monoclinic SrPdZn₁₁ [C2/m, monoclinic] was studied in r2SCAN, where its distance between the nearest palladium and zinc atoms equals 2.55 angstrom, its nearest-neighbour Zn–Zn distance equals 2.55 angstrom and its distance between the nearest strontium and zinc atoms equals 3.22 angstrom.

Within r2SCAN, monoclinic Pd₂Cu₂Zn₃ [C2/m, monoclinic] is found to have a L* of 86, an a* value of 1, a b* value of 12 and a chroma (C*_ab) of 12.

Within r2SCAN, hexagonal ZrTa₂B₆ [P6/mmm, hexagonal] is found to have a nearest-neighbour B–B distance of 1.77 angstrom, a distance between the nearest tantalum and boron atoms of 2.46 angstrom and a distance between the nearest zirconium and boron atoms of 2.48 angstrom.

orthorhombic KAlBr₄ [Pnna, orthorhombic] was studied in HSE06, where its calculated min. direct gap equals 5.42 eV and its calculated band gap with SOC equals 5.38 eV.

Within r2SCAN+rVV10, orthorhombic Rb₂Mn₃Se₄ [Ibam, orthorhombic] is found to have a bulk modulus B_0 of 28 GPa.

Within r2SCAN+rVV10 shifted to the HSE06 gap, monoclinic TbDyCl₃ [C2/m, monoclinic] (remark: 4f levels left out) is found to have a calculated offset of the absorption onset above the band gap of 0.13 eV, an optical absorption edge at 10 μm⁻¹ (direct transitions only) of 1.54 eV and a theoretical maximum power conversion efficiency of a 0.5 μm thick solar cell from direct absorption of 29.4 %.

orthorhombic CsNd₂CuS₄ [Cmcm, orthorhombic] was studied in HSE06 (remark: 4f levels left out), where its calculated min. direct gap equals 1.85 eV.

Rb4Sm3BiSe8 [R-3m] was studied in r2SCAN+rVV10, where its distance between the nearest samarium and selenium atoms equals 2.94 angstrom, its distance between the nearest bismuth and selenium atoms equals 2.96 angstrom and its distance between the nearest rubidium and selenium atoms equals 3.40 angstrom.

Within r2SCAN, orthorhombic Hf₂Co₂Zn [Immm, orthorhombic] is found to have a C11 of 218 GPa, a C12 of 114 GPa, a C13 of 126 GPa, a C22 of 271 GPa, a C23 of 85.7 GPa and a C33 of 251 GPa.

Li3MnTi2Se6 [P-1] was studied in r2SCAN, where its electron effective mass along an axis tilted 12 degrees from [1−10] equals 0.86 m₀, its electron effective mass along an axis tilted 16 degrees from [11−1] equals 1.9 m₀ and its electron effective mass along an axis tilted 12 degrees from [011] equals 6.9 m₀.

Within r2SCAN+rVV10 shifted to the HSE06 gap, monoclinic Pb₅SnSe₆ [C2/m, monoclinic] is found to have a calculated offset of the absorption onset above the band gap of 0.20 eV, an optical absorption edge at 10 μm⁻¹ (direct transitions only) of 1.54 eV, a direct absorption coefficient at 589 nm of 31 per μm and a theoretical maximum power conversion efficiency of a 0.5 μm thick solar cell from direct absorption of 11.0 %.

Within r2SCAN, TaNbFe2 [Fm-3m] is found to have a total DOS at the Fermi energy calculated with SOC of 0.74 per eV per atom and an atomisation energy per atom including spin-orbit effects of 5.77 eV per atom.

cubic Ca₃MgAl [Pm-3m, cubic] was studied in r2SCAN, where its distance between the nearest calcium and aluminum atoms equals 3.28 angstrom, its distance between the nearest calcium and magnesium atoms equals 3.46 angstrom and its nearest-neighbour Ca–Ca distance equals 3.57 angstrom.

Ca2Pd3Sn [R-3m] was studied in r2SCAN, where its mean atoms-in-molecules (AIM) charge on Ca equals 1.37 e, its mean atoms-in-molecules (AIM) charge on Pd equals -0.87 e and its mean atoms-in-molecules (AIM) charge on Sn equals -0.12 e.

Within r2SCAN, tetragonal Hf₄Ni₁₅Al [P4/mmm, tetragonal] is found to have a bare plasma frequency ω_pl of 1.97 eV, a √⟨v_F²⟩ of 2.55 ×10⁵ m/s, a product of electrical resistivity ρ and carrier mean free path λ of 47.8 ×10⁻¹⁶ Ω m², a minimum plasma energy ħω_p of 1.35 eV, a maximum plasma frequency of 2.22 eV and a ρ × λ (best axis) of 36.7 ×10⁻¹⁶ Ω m².

Ru2CrAl [P4/mmm] was studied in r2SCAN, where its unscreened Drude plasma energy equals 3.48 eV, its smallest principal Drude plasma energy ħω_p equals 3.19 eV, its ħω of the lowest plasmon equals 6.77 eV, its localised surface plasmon Q factor (−ε_1/ε_2) for 633 nm light equals 0.02, its total solar absorptance of an opaque surface equals 40 % and its luminous transmittance T_lum for a 10 nm thin film equals 17 %.

tetragonal Sc₅Rh₄Cu [P4/mmm, tetragonal] was studied in r2SCAN, where its λ at the reflectance dip equals 410 nm and its dip reflectance equals 28 %.

Fe4NiRh3 [I4/mmm] was studied in r2SCAN, where its distance between the nearest iron and nickel atoms equals 2.56 angstrom and its distance between the nearest iron and rhodium atoms equals 2.56 angstrom.

Within r2SCAN, monoclinic CaCu₂Sn₂ [C2/m, monoclinic] is found to have an unscreened Drude plasma energy of 5.29 eV, a smallest principal Drude plasma energy ħω_p of 4.22 eV, a ħω of the lowest plasmon of 12.90 eV, a total solar absorptance of an opaque surface of 44 %, a luminous transmittance T_lum for a 10 nm thin film of 26 % and a spectral width of the indefinite-permittivity range of 0.00 eV.

monoclinic Sm₃Pt₇Sb₄ [C2/m, monoclinic] was studied in r2SCAN (remark: 4f levels left out), where its calculated band gap E_g equals 0.00 eV.

Within r2SCAN, tetragonal Sc₅Co₄Ru [P4/mmm, tetragonal] is found to have a ruthenium electric field gradient (V_zz) of 2.04 ×10²¹ V/m², an asymmetry parameter η of the Ru EFG tensor of 0.00, a size of the Ru NMR quadrupolar coupling C_Q of 22.7 MHz and a position of the highest-frequency peak in the ruthenium NQR spectrum of 6.82 MHz.

Within r2SCAN, tetragonal Y₆Sc₂Zn [P4₂/mnm, tetragonal] is found to have an atomic volume of 29.3 Å³/atom.

Within r2SCAN, orthorhombic BaNiSn₃ [Pmn2₁, orthorhombic] is found to have a bare plasma frequency ω_pl of 1.78 eV, a √⟨v_F²⟩ of 3.59 ×10⁵ m/s, a product of electrical resistivity ρ and carrier mean free path λ of 61.6 ×10⁻¹⁶ Ω m², a minimum plasma energy ħω_p of 1.46 eV, a maximum plasma frequency of 1.93 eV and a ρ × λ (best axis) of 51.4 ×10⁻¹⁶ Ω m².

Within r2SCAN+rVV10, rhombohedral GeSb₂Te₄ [R3m, rhombohedral] is found to have a bulk modulus B_0 of 32 GPa.